DFT results

Formula & Symmetry & System & Method & Remark & Result \\
\hline
HfN & Fm-3m & Cr solute, rich limits set by the pure elements or spontaneous vacancies, ignoring other compounds & RPBE on r²SCAN geometries & the same calculation in r2SCAN missed its lab check & equilibrium activation energy Q for diffusion via Hf vacancies in the Hf-rich limit, measured from its lowest-energy site 3.70 eV; equilibrium activation energy Q for diffusion via Hf vacancies in the N-rich limit, measured from its lowest-energy site 2.94 eV \\
HfB$_2$ & P6/mmm & Zr solute, rich limits set by the pure elements or spontaneous vacancies, ignoring other compounds & RPBE on r²SCAN geometries & the same calculation in r2SCAN missed its lab check; may not be converged with the cell's size; this route is in doubt & equilibrium activation energy Q for diffusion via Hf vacancies in the Hf-rich limit, measured from its lowest-energy site 10.69 eV; equilibrium activation energy Q for diffusion via Hf vacancies in the B-rich limit, measured from its lowest-energy site 7.75 eV \\